Simulation summary

When Co3NiSi8 [Pm-3m] (+3% biaxial strain in the (110) plane) is calculated with optB88-vdW, the volume is 13.4 Å³/atom.